Computed values

amorphous SiO<sub>2</sub> surface bearing 4.1 OH groups per nm², MoO2Cl2 adsorbed on a full inhibitor layer of 2,2,6,6-tetramethyl-3,5-heptanedione (enol) (bound by Hthd + OH* → C11H19O2* + H2O; 1.4 per nm²), A = 1.45 nm² per cell
functional: HSE06-D3(BJ)//r²SCAN+rVV10
remark: not checked against measurements; one patch of a glass that a learned potential made; the reference layer relaxed to a lower form; the slab has a lower form
molecular adsorption energy (negative if bound): -0.71 eV

clean (110) surface of tungsten, tricarbonyl(trimethylenemethane)ruthenium adsorbed on a full inhibitor layer of ethanol (bound by EtOH → C2H5O* + ½ H2; 6.7 per nm²), less one molecule per cell,, A = 1.48 nm² per cell
functional: rev-vdW-DF2//r²SCAN+rVV10
remark: not checked against measurements; it binds more strongly between the inhibitors; the reference layer relaxed to a lower form
molecular adsorption energy (negative if bound): -0.24 eV

clean (0001) surface of ruthenium, RuO4 adsorbed on a full inhibitor layer of 1,3-dimethylimidazol-2-ylidene (bound by IMe → C5H7N2* + ½ H2; 3.8 per nm²), A = 1.57 nm² per cell
functional: rev-vdW-DF2//r²SCAN+rVV10
remark: not checked against measurements; the adsorbed precursor is ionized, so this holds only at about one per cell
molecular adsorption energy (negative if bound): -1.89 eV

a-Si<sub>3</sub>N<sub>4</sub> with 4.3 NH<sub>2</sub>/nm² and 4.3 NH/nm², (cyclopentadienyl)tris(dimethylamido)hafnium adsorbed on a full inhibitor layer of acetic acid (bound by AcOH + NH2* → C2H3O2* + NH3; 4.3 per nm²), A = 1.16 nm² per cell
functional: HSE06-D3(BJ)//r²SCAN+rVV10
remark: not checked against measurements; one patch of a glass that a learned potential made; the slab has a lower form
molecular adsorption energy (negative if bound): -0.90 eV